Computed values

- reconstructed adsorbate-free β-Si3N4(0001), one impact of a neutral 15 eV Ar atom, impinging along the normal, 0.1 Å off the middle of the widest gap between top atoms, lateral distances 0.24 Å to N sitting 1.7 Å below the top and 1.54 Å to Si sitting 1.9 Å below the top, 0 K slab, depths referenced to the host's top atom (positive below, negative above): r²SCAN molecular dynamics (remark: one trajectory, not a mean) potential energy gained by the system at time 84.5 fs 6.53 eV, potential energy gained by the system at time 98.6 fs 4.99 eV, potential energy gained by the system at time 112.6 fs 3.31 eV, potential energy gained by the system at time 127.7 fs 2.11 eV, potential energy gained by the system at time 141.7 fs 3.31 eV, potential energy gained by the system at time 183.4 fs 2.50 eV
- surface obtained by adding 16.9 F atoms per nm² to pristine Si(100) with tilted dimers in p(2×2) order, one impact of a neutral 25 eV Ar atom, normal incidence, aimed 0.1 Å from the highest Si atom, on a line passing 1.43 Å from F 0.7 Å above the top and 1.53 Å from F 0.7 Å above the top, slab at 0 K, depth measured below the host's highest atom, negative above it: r²SCAN molecular dynamics (remark: the total energy wasn't well conserved; one trajectory, not a mean) potential energy gained by the system at time 1.2 fs -0.03 eV, potential energy gained by the system at time 7.1 fs 0.13 eV, potential energy gained by the system at time 13 fs 1.67 eV, potential energy gained by the system at time 20.4 fs 9.92 eV, potential energy gained by the system at time 24.6 fs 14.22 eV, potential energy gained by the system at time 50.2 fs 10.28 eV
- H-terminated Si0.5Ge0.5(100)-(2×1), one H per dimer atom, with added O at 13.1 nm⁻², recoil ejection of Si(OH)2 from the surface, Si(OH)2 with 2 Si-O bonds to the surface given 12.34 eV of translational energy straight out along the normal, its Si starting 1.80 Å under the highest atom, single run in a 1.22 nm² cell at 0 K: r²SCAN molecular dynamics potential energy gained by the system at time 8.46 fs 1.97 eV, potential energy gained by the system at time 19.42 fs 4.85 eV, potential energy gained by the system at time 34.04 fs 6.75 eV, potential energy gained by the system at time 57.27 fs 6.93 eV, potential energy gained by the system at time 102.44 fs 8.80 eV
- fluorinated monoclinic HfO2(-111) at a coverage of 18.3 F nm⁻², one impact of a neutral 25 eV Cl atom, target at 0 K, bombarded at normal incidence, line of incidence 1.14 Å from F (1.0 Å above the surface) and 1.30 Å from Hf (0.5 Å deep), depth zero at the highest host atom, negative on the vacuum side: r²SCAN molecular dynamics (remark: one trajectory, not a mean) potential energy gained by the system at time 35.4 fs 12.75 eV, potential energy gained by the system at time 41.6 fs 10.65 eV, potential energy gained by the system at time 74.3 fs 12.69 eV, potential energy gained by the system at time 106.4 fs 13.36 eV, potential energy gained by the system at time 152.2 fs 13.14 eV, potential energy gained by the system at time 211.3 fs 9.92 eV